Simulation summary

1. Bi₂HfO₂(O₂)Se (#7): r2SCAN+rVV10 density 8.83 g/cm3, decomposition energy ΔE_d (compound minus competing phases) 565 meV atom⁻¹, cohesive energy per atom 4.82 eV atom⁻¹, DOS at the Fermi level 0.07 per eV per atom
2. Ta₂Be₁₇ (#166): r2SCAN meta-GGA density 5.14 g/cm3, decomposition energy ΔE_d (compound minus competing phases) -26 meV atom⁻¹, cohesive energy per atom 4.43 eV atom⁻¹, DOS at the Fermi level 0.19 per eV per atom [experiment: density 5.05 g/cm³ (X-ray density)]
3. Mn₄FeGeSb₂ (#20): r2SCAN meta-GGA density 7.18 g/cm3, cohesive energy per atom 3.32 eV atom⁻¹, DOS at the Fermi level 0.36 per eV per atom
4. ε-TaN (#191): r2SCAN meta-GGA density 14.07 g/cm3, decomposition energy ΔE_d (compound minus competing phases) 478 meV atom⁻¹, cohesive energy per atom 7.25 eV atom⁻¹, DOS at the Fermi level 0.10 per eV per atom [experiment: density 14.34 g/cm³ (B35 type); TaN (hexagonal, P-62m): cohesive energy 7.8 eV per atom (atomization enthalpy at 298 K, thermochemical cycle)]
5. SiH₄ (#14): r2SCAN meta-GGA density 0.77 g/cm3, decomposition energy ΔE_d (compound minus competing phases) -4 meV atom⁻¹, cohesive energy per atom 2.81 eV atom⁻¹
6. KCoO₂ (#122): DFT (PBE) density 3.57 g/cm3, decomposition energy ΔE_d (compound minus competing phases) 26 meV atom⁻¹, cohesive energy per atom 4.26 eV atom⁻¹, DOS at the Fermi level 0.41 per eV per atom [experiment: KCoO2 (tetragonal, P4/nmm): density 3.65 g/cm³ (powder, directly measured, not X-ray density)]
7. K₂MnO₃ (#15): r2SCAN+U density 3.42 g/cm3 [experiment: K2MnO3 (phase not stated): density 3.071 g/cm³ (298 K)]
8. Cs₃BiF₆ (#225): r2SCAN meta-GGA density 4.66 g/cm3, cohesive energy per atom 3.75 eV atom⁻¹
9. Ba₂Cu₃O₄Cl₂ (#139): r2SCAN+rVV10 density 4.79 g/cm3, decomposition energy ΔE_d (compound minus competing phases) 14 meV atom⁻¹, cohesive energy per atom 4.62 eV atom⁻¹
10. K₂BaPo₂ (#164): r2SCAN meta-GGA density 4.50 g/cm3, decomposition energy ΔE_d (compound minus competing phases) 47 meV atom⁻¹, cohesive energy per atom 2.98 eV atom⁻¹
11. MnAs₂O₇ (#4): r2SCAN+U density 4.00 g/cm3, decomposition energy ΔE_d (compound minus competing phases) 10 meV atom⁻¹
12. ZrCoSi (#62): DFT (PBE) density 6.66 g/cm3, decomposition energy ΔE_d (compound minus competing phases) -50 meV atom⁻¹, cohesive energy per atom 6.13 eV atom⁻¹, DOS at the Fermi level 0.74 per eV per atom
13. CeScSbH (I4/mmm): DFT (PBE) density 6.12 g/cm3, decomposition energy ΔE_d (compound minus competing phases) 48 meV atom⁻¹, cohesive energy per atom 4.12 eV atom⁻¹, DOS at the Fermi level 1.91 per eV per atom
14. LiPrSb₂ (#129): r2SCAN+rVV10 density 6.28 g/cm3, DOS at the Fermi level 0.199 per eV per atom
15. TiNiZn₂ (#225): r2SCAN meta-GGA density 7.51 g/cm3, decomposition energy ΔE_d (compound minus competing phases) 93 meV atom⁻¹, cohesive energy per atom 3.31 eV atom⁻¹, DOS at the Fermi level 0.49 per eV per atom
16. HgCl (P21/c): r2SCAN+rVV10 density 7.54 g/cm3 [experiment: HgCl (I4/mmm): density 7.15 g/cm³ (298 K)]
17. famatinite-type Cu₃AsSe₄: r2SCAN meta-GGA density 5.64 g/cm3, decomposition energy ΔE_d (compound minus competing phases) -17 meV atom⁻¹, cohesive energy per atom 3.28 eV atom⁻¹, DOS at the Fermi level 0.23 per eV per atom [experiment: density 5.61 g/cm³]
18. K₃Mg₂Ti₂F₁₃ (#139): r2SCAN+U density 3.33 g/cm3, decomposition energy ΔE_d (compound minus competing phases) 35 meV atom⁻¹
19. W₂Fe₃Si (#194): r2SCAN meta-GGA density 12.33 g/cm3, decomposition energy ΔE_d (compound minus competing phases) -18 meV atom⁻¹, cohesive energy per atom 5.92 eV atom⁻¹, DOS at the Fermi level 0.51 per eV per atom
20. NdMg₄Te₅ (#187): r2SCAN+rVV10 density 5.36 g/cm3, decomposition energy ΔE_d (compound minus competing phases) 44 meV atom⁻¹, DOS at the Fermi level 0.02 per eV per atom
21. TlSrFe₄O₇ (#160): r2SCAN meta-GGA density 5.43 g/cm3, cohesive energy per atom 4.99 eV atom⁻¹
22. Ni₂TiAl (#225): DFT (PBE) density 6.22 g/cm3, decomposition energy ΔE_d (compound minus competing phases) -71 meV atom⁻¹, cohesive energy per atom 5.18 eV atom⁻¹, DOS at the Fermi level 0.90 per eV per atom [experiment: density 6.38 g/cm³ (DO3)]
23. alpha-LaB₃O₆: r2SCAN meta-GGA density 4.20 g/cm3, cohesive energy per atom 6.93 eV atom⁻¹ [experiment: density 4.219 g/cm³ (single crystal, calculated from X-ray cell)]
24. LiYPtSn (#216): DFT (PBE) density 8.89 g/cm3, decomposition energy ΔE_d (compound minus competing phases) -29 meV atom⁻¹, cohesive energy per atom 4.54 eV atom⁻¹
25. VCo3B2 (P6/mmm): r2SCAN meta-GGA density 7.28 g/cm3, decomposition energy ΔE_d (compound minus competing phases) 255 meV atom⁻¹, cohesive energy per atom 5.35 eV atom⁻¹, DOS at the Fermi level 0.47 per eV per atom
26. CmHfTa₃C₅ (#160): HSE06 hybrid DFT density 13.99 g/cm3
27. Cr3V2O8 (P1): r2SCAN meta-GGA density 5.00 g/cm3, decomposition energy ΔE_d (compound minus competing phases) 45 meV atom⁻¹, cohesive energy per atom 5.76 eV atom⁻¹
28. CoTiO₂(OH)₃ (#8): r2SCAN+rVV10 density 3.68 g/cm3, decomposition energy ΔE_d (compound minus competing phases) 88 meV atom⁻¹, cohesive energy per atom 4.88 eV atom⁻¹
29. KAgCrF₆ (#10): r2SCAN+U density 3.72 g/cm3, decomposition energy ΔE_d (compound minus competing phases) 42 meV atom⁻¹
30. GaNbTe (#139): r2SCAN meta-GGA density 7.21 g/cm3, cohesive energy per atom 4.18 eV atom⁻¹, DOS at the Fermi level 0.47 per eV per atom
31. Na₂Fe₂OSe₂ (#139): r2SCAN meta-GGA density 4.51 g/cm3, decomposition energy ΔE_d (compound minus competing phases) 56 meV atom⁻¹, cohesive energy per atom 3.82 eV atom⁻¹
32. MoO(OH)2 (Cc): r2SCAN+D4 density 3.82 g/cm3, decomposition energy ΔE_d (compound minus competing phases) 182 meV atom⁻¹